Simulation summary

bare Ru(0001), N atom (bonded to C and Ta, and to Ru of the surface) of intact adsorbed Ta(NtBu)(NEt2)3, coverage 0.63 per nm² by r²SCAN+rVV10 -> r(N-C) 1.48 Å, r(N-Ta) 1.93 Å, N–Ru(surf) bond length 2.11 Å, height relative to the topmost heavy atom of the surface before adsorption 2.2 Å
hydroxylated (-111) face of monoclinic-phase ZrO2 bearing 4.5 bridging OH groups per square nanometer, N atom (in C6H18N3Ti; bonded to 2 C and Ti, and to Zr of the surface; one of 2 alike) of the adsorbed product of the step O-H* + Ti(NMe2)4 → O-Ti(NMe2)3* + HNMe2, coverage 0.75 per nm² by r²SCAN+rVV10 (remark: the product may have lower forms) -> r(N-C) 1.46 Å, r(N-Ti) 2.06 Å, N–Zr(surf) bond length 2.40 Å, height relative to the topmost heavy atom of the surface before adsorption 0.9 Å
pristine AlN(10-10), N atom (in C4H12N2Sn; bonded to 2 C and Sn) of reacted Sn(NMe2)4 (split into C4H12N2Sn (on Al and N), C2H6N (on Al and N) and C2H6N (on Al)), coverage 0.59 per nm² by r²SCAN+rVV10 (remark: other products may be lower) -> r(N-C) 1.44 Å, r(N-Sn) 2.08 Å, height relative to the topmost heavy atom of the surface before adsorption 3.6 Å
bare, distorted (100) surface of cubic TaN, N atom (bonded to C and N, and to Ta of the surface) of intact adsorbed benzotriazole, coverage 0.65 per nm² by r²SCAN+rVV10 (remark: the thin slab distorts; the surface is metastable, as it has a lower form) -> r(N-C) 1.37 Å, d_N-N 1.44 Å, N–Ta(surf) bond length 2.18 Å, height relative to the topmost heavy atom of the surface before adsorption 1.4 Å
bare TiN(100), N atom (in C4H13N2Si; bonded to 2 C and Si) of the adsorbed product of the step SiH(NMe2)3 → SiH(NMe2)2* + NMe2*, coverage 0.86 per nm² by r²SCAN+rVV10 (remark: the program warned about the relaxation's electronic state; the product may have lower forms) -> r(N-C) 1.45 Å, r(N-Si) 1.74 Å, height relative to the topmost heavy atom of the surface before adsorption 3.8 Å
amorphous InGaZnO4 surface with OH at an areal density of 6.9 nm⁻², N atom (in C4H12N2Zr; bonded to 2 C and Zr) of the adsorbed product of the step O-H* + O-Zr(NMe2)3* → (O)2Zr(NMe2)2* + HNMe2 (earlier: Zr(NMe2)4 binds at O-H and loses NMe2 as HNMe2), coverage 0.86 per nm² by r²SCAN+rVV10 (remark: one small patch, and a learned potential made the glass; the surface is metastable, as it has a lower form; the product may have lower forms) -> r(N-C) 1.45 Å, r(N-Zr) 2.04 Å, height relative to the topmost heavy atom of the surface before adsorption 1.3 Å